Computed values

Task: estimate the HSE06, with the vacuum from r2SCAN+rVV10 result for rhombohedral B2 Mg1 O6 Pb1(101̄4) in R3̄.
Answer: ionisation potential at the HSE06 level 8.80 eV and E_vac − EC (HSE06) 5.13 eV

Q: What does HSE06, with the vacuum from r2SCAN+rVV10 give for tetragonal In1 O4 Sb1(110) in P4̄2₁m (against: Si)?
A: The ionisation potential at the HSE06 level is 8.98 eV and the E_vac − EC (HSE06) is 6.35 eV.

Task: estimate the HSE06, with the vacuum from r2SCAN+rVV10 result for orthorhombic F3 O1 Sb1(100) in Cmc2₁.
Answer: ionisation potential at the HSE06 level 11.18 eV and HSE06 electron affinity of the most stable surface 6.60 eV

Q: What does HSE06, with the vacuum from r2SCAN+rVV10 give for tetragonal O4 Pb1 Si1(100) in I4₁/amd?
A: The ionisation potential at the HSE06 level is 9.13 eV and the E_vac − EC (HSE06) is 7.08 eV.

Q: What does HSE06, with the vacuum from r2SCAN+rVV10 give for orthorhombic Br1 Cu1 Se3(010) in Pmna?
A: The ionisation potential at the HSE06 level is 5.94 eV and the HSE06 electron affinity of the most stable surface is 4.08 eV.

Task: estimate the HSE06, with the vacuum from r2SCAN+rVV10 result for orthorhombic F4 In1 Li1(010) in Pbcn (against: InP).
Answer: ionisation potential at the HSE06 level 10.62 eV and E_vac − EC (HSE06) 3.93 eV

Q: What does HSE06, with the vacuum from r2SCAN give for cubic Ac1 Al1 O3(211) in Pm3̄m (against: InP)?
A: The ionisation potential at the HSE06 level is 7.06 eV and the E_vac − EC (HSE06) is 1.48 eV.

Q: What does HSE06, with the vacuum from r2SCAN+rVV10 give for the (110) surface of Cu3TaTe4 in P-43m?
A: The ionisation potential at the HSE06 level is 4.79 eV and the HSE06 electron affinity of the most stable surface is 3.14 eV.

Task: estimate the HSE06, as a correction to r2SCAN+rVV10 result for the (211) surface of Cd2Sb2O7 in Fd-3m (against: water).
Answer: ionisation potential at the HSE06 level 7.73 eV and E_vac − EC (HSE06) 5.41 eV

Q: What does HSE06, with the vacuum from r2SCAN+rVV10 give for the (0001) surface of K2Mg(CO3)2 in R-3m?
A: The ionisation potential at the HSE06 level is 4.51 eV and the HSE06 electron affinity of the most stable surface is -1.74 eV.

Task: estimate the HSE06, with the vacuum from r2SCAN+rVV10 result for Al1 As1(110).
Answer: ionisation potential at the HSE06 level 5.79 eV and HSE06 electron affinity of the most stable surface 3.75 eV
As measured, Al1 As1 (F-43m) has an ionisation energy of 6 eV. As measured, Al1 As1 (zincblende, F-43m) has an electron affinity of 3.5 eV (298 K).

Task: estimate the HSE06, with the vacuum from r2SCAN+rVV10 result for hexagonal S2 Sc1 Tl1(0001) in P6₃/mmc (against: TiO2).
Answer: ionisation potential at the HSE06 level 3.89 eV and E_vac − EC (HSE06) 2.45 eV

Q: What does HSE06, with the vacuum from r2SCAN+rVV10 give for trigonal Cu1 I1 Sb1(0001) in P3̄m1?
A: The ionisation potential at the HSE06 level is 5.00 eV and the E_vac − EC (HSE06) is 3.40 eV.

Task: estimate the HSE06, with the vacuum from r2SCAN+rVV10 result for orthorhombic Cl1 Tl1(010) in Cmcm.
Answer: ionisation potential at the HSE06 level 5.58 eV and HSE06 electron affinity of the most stable surface 2.57 eV

Q: What does HSE06, with the vacuum from r2SCAN+rVV10 give for monoclinic Ag1 Ga1 P2 S6(001) in C2?
A: The ionisation potential at the HSE06 level is 6.35 eV and the E_vac − EC (HSE06) is 4.45 eV.

Task: estimate the HSE06, with the vacuum from r2SCAN+rVV10 result for orthorhombic Br2 O2 U1(100) in Cmce.
Answer: ionisation potential at the HSE06 level 8.84 eV and E_vac − EC (HSE06) 5.41 eV

Q: What does HSE06, with the vacuum from r2SCAN+rVV10 give for the (10-10) surface of hexagonal InGaO3 in P63/mmc?
A: The ionisation potential at the HSE06 level is 7.31 eV and the E_vac − EC (HSE06) is 3.96 eV.

Task: estimate the HSE06, with the vacuum from r2SCAN+rVV10 result for the (11-20) surface of YBiO2S in P3m1 (against: water).
Answer: ionisation potential at the HSE06 level 4.90 eV and E_vac − EC (HSE06) 1.57 eV

Q: What does HSE06, with the vacuum from r2SCAN+rVV10 give for the (010) surface of Be2Al3As3I4 in C2221?
A: The ionisation potential at the HSE06 level is 5.60 eV and the E_vac − EC (HSE06) is 2.97 eV.

Task: estimate the HSE06, with the vacuum from r2SCAN+rVV10 result for hexagonal B1 N1(0001) in P6₃/mmc.
Answer: ionisation potential at the HSE06 level 6.21 eV and HSE06 electron affinity of the most stable surface 1.35 eV
In the lab, B1 N1 (cubic, F-43m) shows an electron affinity of -0.3 eV.

Task: estimate the HSE06, with the vacuum from r2SCAN+rVV10 result for orthorhombic Cl1 O3 Pb1 V1(100) in Pnma.
Answer: ionisation potential at the HSE06 level 6.87 eV and HSE06 electron affinity of the most stable surface 3.70 eV

Q: What does HSE06, with the vacuum from r2SCAN+rVV10 give for the (0001) surface of ThNI in R-3m?
A: The ionisation potential at the HSE06 level is 6.53 eV and the E_vac − EC (HSE06) is 3.76 eV.

Task: estimate the HSE06, with the vacuum from r2SCAN result for monoclinic Lu1 O6 Sr2 Ta1(110) in C2/m (against: SiC).
Answer: ionisation potential at the HSE06 level 5.88 eV and E_vac − EC (HSE06) 0.48 eV

Q: What does HSE06, with the vacuum from r2SCAN+rVV10 give for wurtzite GaP(101̄0) in P6₃mc?
A: The ionisation potential at the HSE06 level is 5.60 eV and the E_vac − EC (HSE06) is 3.41 eV.
When GaP (F-43m) is measured, the ionisation energy is 6.05 eV. When GaP (cubic, F-43m) is measured, the electron affinity is 4 eV.